Calculated properties

formula & symmetry & functional & remark & result \\
\hline
ZrTi & Pmma, No. 51 & r²SCAN & the magnetic order is undecided & largest atomic magnetic moment 0.60 Bohr magnetons; saturation magnetization 0.00 T; Fermi-level spin polarization magnitude 0.00 %; lowest energy among non-FM spin configurations, referenced to FM -5 meV per magnetic atom \\
Mg4NiO4(OH)2 & P-3m1, No. 164 & r2SCAN+U+rVV10 & the magnetic order is undecided & largest atomic magnetic moment 1.70 Bohr magnetons; saturation magnetization 0.21 T; lowest energy among non-FM spin configurations, referenced to FM 0.0 meV per magnetic atom \\
SrNi7Al16O32 & C2 & r2SCAN+U & - & largest atomic magnetic moment 1.68 Bohr magnetons; saturation magnetization 0.04 T; lowest energy among non-FM spin configurations, referenced to FM -6 meV per magnetic atom \\
Sc15VC8 & P3m1, No. 156 & r²SCAN & - & largest atomic magnetic moment 0.72 Bohr magnetons; saturation magnetization 0.05 T; Fermi-level spin polarization magnitude 8 %; lowest energy among non-FM spin configurations, referenced to FM 63 meV per magnetic atom \\